Calculated properties

We ran DD-RSH-CAM on Pt in an interstitial position in GeSi3 [P-4m2, #115] (ordered alloy) and found that its shortest Pt–Si bond length, q = 0 is 2.35 Å.